Computed values

Q: What does PBEsol give for triclinic AlInLi2S2Se2 (space group P1, no. 1)?
A: The lowest optical phonon at the zone centre (negative if imaginary) is 76.00 cm⁻¹.

Q: What does PBEsol give for trigonal Ir2MgSn2 (space group P-3m1, no. 164) (+1.5% (11-20) biaxial strain)?
A: The lowest optical phonon at the zone centre (negative if imaginary) is 71.59 cm⁻¹.